Computed values

aluminium oxyfluoride (Pmmn, No. 59), orbitals: Al F O
functional: r²SCAN+D4
O p-projected share of the lowest unoccupied states of the isolated monolayer: 0.0 %

gallium oxychloride (Pca21, No. 29), orbitals: Cl Ga O
functional: r²SCAN+D4
O p-projected share of the lowest unoccupied states of the isolated monolayer: 1 %